the Ti-Zr-Bi compound TiZr$_{6}$Bi (P3) was studied in MACE-MPA-0 (machine-learned potential), where its transverse acoustic velocity v$_{T}$ in polycrystalline form equals 2.037 km/s and its Debye temperature derived from elastic moduli equals 239.6 K.
BaAgNaSe$_{2}$ (barium silver sodium selenide) (Cmme) was studied in r2SCAN, where its ΔH$_{f}$ equals -1.2 eV per atom.
Mo$_{3}$S$_{4}$Te$_{2}$ (P$\bar{3}$m1) was studied in optB88-vdW, where its electronic DOS in a window of about ±0.2 eV centered on the Fermi energy equals 0.345 states/eV per atom.
Y$_{2}$Nb$_{2}$CSi$_{2}$ (C2/m) was studied in PET-OMat-S (machine-learned potential), where its bulk elastic modulus equals 121 GPa.
CdZn$_{6}$Se$_{7}$ (cadmium zinc selenide) (R3m) was studied in PBEsol, where its volume equals 23 A^3/atom.
the Zr-Co compound Zr$_{5}$Co (Cmmm) was studied in HSE06, where its ΔH$_{f}$ equals 0.1 eV per atom.
CsPbF3 (R3c) was studied in LAK, where its directionally averaged hole effective mass (harmonic mean) equals 0.733 m_e.
CuZnF$_{5}$ (copper zinc fluoride) (C2/m) (keeping the CuHgF$_{5}$ lattice) was studied in r2SCAN, where its electronic DOS in a window of about ±0.2 eV centered on the Fermi energy equals 0.207 states/eV per atom, its spin polarization P close to the Fermi level equals 36.83 % and its largest on-site spin moment equals 1.126 μ_B.
Within r2SCAN, AlGaN2 (P3m1) is found to have a density of 4.744 g cm⁻³, a mean distance to the closest neighbouring atom of 1.909 Å, a unit-cell edge length a of 3.146 Å, a cell length c of 10.19 Å and a mean Al-site bond distance (CN = 4) of 1.903 Å.
Within r2SCAN, the Ti-Mn-Co-Ga compound TiMnCoGa (F$\bar{4}$3m) (remark: doubtful) is found to have an electronic DOS in a window of about ±0.2 eV centered on the Fermi energy of 0.848 states/eV per atom, an avg. Fermi velocity v$_{F}$ of 2.321 10⁵ m/s, a spin polarization P close to the Fermi level of -33.36 % and a largest on-site spin moment of 3.471 μ_B.
Within PBEsol, BaCaAg$_{2}$As$_{2}$ (barium calcium silver arsenide) (P$\bar{3}$m1) (remark: without LO-TO splitting) is found to have a highest optical phonon frequency at Γ of 197 1/cm.
Within PBEsol, CdB2O4 (Cccm) is found to have a m$_{e}$* of 0.49 m_e.
UCo$_{2}$Ge$_{2}$ (uranium cobalt germanide) (I4/mmm) ((001) in-plane biaxial strain of +0.8%) was studied in PBEsol, where its electronic DOS in a window of about ±0.2 eV centered on the Fermi energy equals 1.728 states/eV per atom, its spin polarization P close to the Fermi level equals 67.17 %, its largest on-site spin moment equals 1.509 μ_B, its energy relative to the unstrained structure equals 0.688 meV per atom and its average in-plane stress (tensile positive) equals 1.251 GPa.
Within r2SCAN, Sc$_{5}$Bi$_{4}$S (scandium bismuth sulfide) (Immm) is found to have an electronic DOS in a window of about ±0.2 eV centered on the Fermi energy of 0.301 states/eV per atom.
Within AM05, BaPdP (barium palladium phosphide) (P6$_{3}$/mmc) is found to have a volume of 24 A^3/atom.
LiAg$_{2}$TaSe$_{4}$ (lithium silver tantalum selenide) (P$\bar{4}$2m) was studied in SevenNet-0 (machine-learned potential), where its volume equals 31 A^3/atom.
Within r2SCAN+D3(BJ), KHS (Pmm2) is found to have a m$_{e}$* of 0.48 m_e.
Cr$_{2}$TiW$_{2}$N$_{5}$ (chromium titanium tungsten nitride) (P3m1) ((0001) in-plane biaxial strain of +1%) was studied in PET-OMat-S (machine-learned potential), where its volume equals 10 A^3/atom.
La3FeAl2O9 (Cmmm) was studied in PBEsol, where its electronic DOS in a window of about ±0.4 eV centered on the Fermi energy equals 0.212 states/eV per atom, its spin polarization P close to the Fermi level equals -78.06 % and its largest on-site spin moment equals 1.054 μ_B.
the Ta-Ru-Co-Ga compound TaRuCoGa (P$\bar{4}$3m) was studied in SOGGA, where its net magnetization equals 0.2 μ_B/atom.
Within PET-MAD-S 1.6 (machine-learned potential), the Hf-In-Bi compound Hf$_{6}$InBi (Pm$\bar{3}$) is found to have a volume of 22 A^3/atom.
the Mn-Pt-Ni compound MnPtNi$_{4}$ (C2/m) was studied in PBEsol+DMFT, where its largest paramagnetic-state d-shell local moment at long times equals 3.494 μ_B and its instantaneous d-shell moment (maximum over sites) equals 3.668 μ_B.
the Mg-Ir-Ni-In compound MgIrNiIn (F$\bar{4}$3m) was studied in r2SCAN-L, where its electronic DOS in a window of about ±0.2 eV centered on the Fermi energy equals 0.490 states/eV per atom and its avg. Fermi velocity v$_{F}$ equals 4.940 10⁵ m/s.
Within HSE06@PBE, KLaSn$_{2}$O$_{6}$ (potassium lanthanum tin oxide) (P4/mmm) (uniaxial strain ∥ [100]: -1.2%) is found to have a calculated VBM–CBM gap of 3.2 eV.